| Compound | Functional | Interface energy [J/m²] |
|---|---|---|
| Ir in contact with AlP(001) | r2SCAN | 0.68 |
| ScIn3 on 3C-SiC(110) | r2SCAN | 1.73 |
| ScNi2 in contact with BAs(110) | r2SCAN | 0.56 |
| ZrW2 in contact with 3C-SiC(110) | r2SCAN | 1.73 |
| YSb on AlAs(110) | r2SCAN | 0.78 |
| HfNi2Si2 on 4H-SiC(000-1) | r2SCAN | 1.36 |
| NiSi in contact with Si(100), with segregated Ge | r2SCAN | 1.37 |
| Zn on F-terminated diamond(001) | r2SCAN | -3.48 |
| Pt7Cu in contact with AlN(0001) | r2SCAN | 1.55 |
| YCu5 in contact with O-terminated diamond(100) | r2SCAN | -4.81 |
| CoSi2 in contact with Ge(111) | r2SCAN | 0.68 |
| Tm in contact with ZnS(110) | r2SCAN | -2.99 |
| Ti2AlC in contact with InP(100) | r2SCAN | -0.32 |
| Ti5Sn3 in contact with H-terminated diamond(111) | r2SCAN | -0.03 |
| ScB12 in contact with 4H-SiC(000-1) | r2SCAN | 1.42 |
| MgIr2 in contact with β-Ga2O3(-201) | r2SCAN | 0.22 |
| LaCu2 on Ge(001) | r2SCAN | -0.92 |
| Lu3Si5 in contact with Si(100), with segregated P | r2SCAN | 0.72 |
| Ta in contact with Si(110) | r2SCAN | 0.28 |
| Pt3Pb on GaP(001) | r2SCAN | -0.44 |
| TiAl2 in contact with CdS(000-1) | r2SCAN | 0.02 |
| ZrRh3 in contact with 4H-SiC(0001) | r2SCAN | 0.86 |
| VAu2 in contact with ZnS(001) | r2SCAN | 0.77 |
| PdIn in contact with Si(110) | r2SCAN | 0.48 |